DFT results

When an orthorhombic Ca2GeO4(010) slab [Pbca, no. 61] is calculated with r²SCAN, the surface energy per unit area is 1.03 J m-2. We ran r²SCAN on a monoclinic Ti2Mo2C3(001) slab [C2/m, no. 12] and found that its surface energy per unit area is 2.58 J m-2. When a monoclinic Tl5SrTiVS8(011) slab [P21, no. 4] is calculated with r²SCAN+rVV10, the surface energy per unit area is 0.32 J m-2. When the (001) surface of GaS [P2/m] is calculated with r²SCAN+rVV10, the surface energy per unit area is 0.13 J m-2.